{"formula": "Cu substitution for Ir at the coincidence-lattice interface between IrAl(110) and O-terminated α-quartz SiO2(0001)", "case": "A = 1.27 nm² per solute, coincidence lattice of 10:6 surface meshes, azimuthal rotation 0°, SiO2 strained by 1.4% and -0.6%", "xc": "RPBE", "remark": "the same calculation in r2SCAN missed its lab check; an idealized interface, with no sites tried inside the SiO2; the partner has distorted; the conductor would break within itself first; the fracture surfaces are metastable; the bare oxygen-rich face may have a lower form", "ΔW_sep per solute atom (Rice-Wang), solute on the IrAl fracture surface, negative for embrittlement [eV]": 0.22}
{"formula": "Zr substituting for Al at the Σ5 (310)[001] symmetric tilt grain boundary in θ-CuAl2", "case": "one solute atom per 0.91 nm²", "xc": "RPBE", "remark": "not checked against measurements", "Rice-Wang change in cleavage work per impurity atom (negative when embrittling), impurity left in place on cleavage [eV]": 0.67}
{"formula": "bromine impurity at the CSL Σ5 (310)[001] symmetric tilt boundary in fcc copper", "case": "area per solute atom of 0.81 nm²", "xc": "GGA-PBEsol", "remark": "only its sign in r2SCAN was checked against measurements", "solute-induced change in the work of separation per solute atom in the Rice-Wang model, lowest-energy site on either fracture surface (negative = embrittling) [eV]": -3.14}
{"formula": "Cu substitution for Si at the (103)[010] symmetric tilt GB in C11b-type WSi2", "case": "area per solute atom of 1.00 nm²", "xc": "r²SCAN", "remark": "not checked against measurements", "Rice-Wang change in cleavage work per impurity atom (negative when embrittling), impurity left in place on cleavage [eV]": 0.95, "Δ(2γ_int), solute left at its as-cleaved site [J/m²]": 0.15, "free-surface segregation energy ΔE_seg^FS in WSi2, relative to the solute on a substitutional bulk site, with the solute where cleavage leaves it (negative = segregation favored) [eV]": 0.06}
{"formula": "S substitution for Rh at the coincidence-lattice interface between RhAl(110) and O-terminated α-quartz SiO2(0001)", "case": "A = 1.25 nm² per solute, coincidence lattice of 10:6 surface meshes, azimuthal rotation 0°, SiO2 strained by 0.9% and -1.1%", "xc": "r²SCAN", "remark": "this method missed its lab check; an idealized interface, with no sites tried inside the SiO2; the partner has distorted; the fracture surfaces are metastable; the conductor would break within itself first; the bare oxygen-rich face may have a lower form", "ΔW_sep per solute atom (Rice-Wang), solute on the RhAl fracture surface, negative for embrittlement [eV]": -0.86, "solute effect on work of separation, ΔW_sep per unit area, solute on the RhAl cleavage surface [J/m²]": -0.11}
{"formula": "Sn impurity in the Σ5 (001) twist GB of fcc Ir", "case": "area per solute atom of 0.74 nm²", "xc": "RPBE", "remark": "only its sign in r2SCAN was checked against measurements", "Rice-Wang change in cleavage work per impurity atom (negative when embrittling), impurity left in place on cleavage [eV]": -1.50}
{"formula": "Mg-doped Ru(0001)/bcc Ta(110) coincidence interface", "case": "1 solute per 0.76 nm², 6:5 surface unit cell match, twist angle 19.5°, Ta strain 0.2% and -1.8%", "xc": "GGA-PBEsol", "remark": "the same calculation in r2SCAN missed its lab check; an idealized interface, with no sites tried inside the Ta; the conductor would break within itself first", "effect of solute on work of separation, per solute atom, Rice-Wang (positive = cohesion-enhancing, negative = embrittling), Ru-side fracture surface carrying the solute [eV]": -1.48}
{"formula": "interstitial B at the coincidence interface of Al3Sc(111) with Si-terminated 3C-SiC(111)", "case": "A = 1.16 nm² per solute, coincidence lattice of 4:13 surface meshes, azimuthal rotation 13.9°, SiC strained by 4.1% and 4.1%", "xc": "RPBE", "remark": "the same calculation in r2SCAN missed its lab check; an idealized interface, with no sites tried inside the SiC; the conductor would break within itself first; includes a transfer of charge that parted faces wouldn't have", "ΔW_sep per solute atom (Rice-Wang), solute on the SiC fracture surface, negative for embrittlement [eV]": -1.11}